Simulation summary

- Ti₄NbOs₂Cu (No. 123): DFT (r2SCAN) net moment 0.0 μB/atom
- CoAs₂O₄ (No. 4): r2SCAN+U net moment 0.0 μB/atom